Simulation summary

crystal & space group & case & functional & remark & ionization potential (IP) [eV] \\
\hline
TiKCs2F6 & Immm, orthorhombic & (001) facet, terminated by F over 2 Cs, from the bulk band edges & r²SCAN+U & - & 2.64 \\
La2TiO5 & Pnma & (210) surface, ending in O over 2 O, from the bulk band edges & HSE06 & - & 6.68 \\
Bi2NdO4Cl & P4/mmm, tetragonal & (001) facet, terminated by a half layer of Cl over Bi, from the bulk band edges & HSE06 & 4f levels left out & 7.49 \\
W2Se3S & P-6m2 & (0001) surface, ending in S over W, from the bulk band edges & HSE06 & - & 5.29 \\
B2S3 & P21/c, monoclinic & (101) facet, terminated by S (out of BS) over B (out of BS), S, BS, B4S6, BS, S, BS, BS and S, from the bulk band edges & r²SCAN+rVV10 & - & 6.51 \\
ordered Ge0.3125Si0.6875 & P1, triclinic & (010) facet, terminated by Ge over Si and Ge, from the bulk band edges & r2SCAN & - & 4.98 \\
NaYTiO4 & Pbcm & (211) surface, ending in Na2O over 2 O, from the bulk band edges & HSE06 & - & 6.96 \\
LiCa2C3H & P4/mbm, tetragonal & (110) facet, terminated by Li2H2 over Ca, from the bulk band edges & r2SCAN & - & 2.21 \\
Mo3InMgLiO12 & P-1, triclinic & (001) facet, terminated by 3 O over In, from the bulk band edges & HSE06 & - & 8.80 \\
CrSrF4 & I4/mcm, tetragonal & (001) facet, terminated by a half layer of Cr over 2 F, from the bulk band edges & r²SCAN+U & - & 5.39 \\
orthorhombic Sr2Ge & Pnma, orthorhombic & (001) facet, terminated by Sr over Ge, from the bulk band edges & r2SCAN & - & 2.44 \\
BeNaAs & P63/mmc, hexagonal & (10-10) facet, terminated by a half layer of Na over BeAs, from the bulk band edges & r2SCAN & - & 2.71 \\
Na3POS3 & Cmc21, orthorhombic & (110) facet, terminated by NaS over NaS and PO, from the bulk band edges & r2SCAN & - & 5.67 \\
SiAsSe3 & R-3, rhombohedral & (10-17) facet, terminated by Se over Se (out of SiSe), Si (out of SiSe), Se, As and Se, from the bulk band edges & r²SCAN+rVV10 & - & 5.45 \\
TaTi3O8 & P2, monoclinic & (001) facet, terminated by 2 O over Ti and Ta, from the bulk band edges & HSE06 & - & 5.31 \\
Sn3Co2Te3 & R-3, rhombohedral & (01-12) facet, terminated by a half layer of Sn over Te, from the bulk band edges & r2SCAN & - & 4.67 \\
AgTi4(PO4)6 & P-1 & (100) surface, ending in AgO (out of AgO2) over O, from the bulk band edges & r2SCAN & - & 7.64 \\
YAgTe2 & P-421m & (100) surface, ending in Te over YAg, from the bulk band edges & HSE06 & - & 5.87 \\
alpha-Sr2V2O7 & P-1 & (100) surface, ending in 2 O over O, from the bulk band edges & HSE06 & - & 8.60 \\
Mo3Mg2O8 & P63mc, hexagonal & (10-10) facet, terminated by 2 O over Mg2O2, from the bulk band edges & r²SCAN+U & - & 6.41 \\
calcite CaCO3 & R-3c, rhombohedral & (10-14) facet, terminated by O over CaCO, from the bulk band edges & HSE06 & - & 7.48 \\
MnCa3N3 & Cmcm, orthorhombic & (001) facet, terminated by MnCa3N3 over MnCa3N3, from the bulk band edges & HSE06 & - & 4.01 \\
Zn4OS3 & P-43m, cubic & (100) facet, terminated by a half layer of Zn over 2 S, from the bulk band edges & HSE06 & - & 6.19 \\
Cr2P5O16 & P2/c, monoclinic & (010) facet, terminated by 2 P over 4 O, from the bulk band edges & HSE06 & - & 8.01 \\
VLiCs2O4 & Cmc21, orthorhombic & (041) facet, terminated by Cs over O, CsLi, 2 O, Li and V, from the bulk band edges & HSE06 & - & 5.11 \\
Bi2Mn2Ba & I4/mmm, tetragonal & (101) facet, terminated by a half layer of Ba over Mn, from the bulk band edges & r²SCAN+rVV10 & - & 2.63 \\
CuY2KS4 & Cmcm, orthorhombic & (001) facet, terminated by KCuS over S, from the bulk band edges & r2SCAN & - & 4.36 \\
Bi2Se2S & R-3m, rhombohedral & (0001) facet, terminated by Se over Bi, from the bulk band edges & HSE06 & - & 5.87 \\
BaSiF6 & R-3m, rhombohedral & (11-20) facet, terminated by 2 F over BaSiF2, from the bulk band edges & r2SCAN & - & 9.30 \\
Sr2MnTe2F2 & P-4m2 & (201) surface, ending in Sr over half a plane of F and Te, from the bulk band edges & HSE06 & - & 3.16 \\
VOF2 & P1 & (010) surface, ending in F over F and V2OF, from the bulk band edges & r²SCAN+U & - & 7.15 \\
ordered In0.5Ga0.5As & I-42d, tetragonal & (101) facet, terminated by a half layer of As over In, from the bulk band edges & HSE06 & - & 4.95 \\